Calculated properties

We ran r2SCAN on ordered Hf0.25Zr0.75O2 [Amm2] (-1% biaxial strain in the (010) plane) and found that its theoretical min. direct gap is 4.737 eV.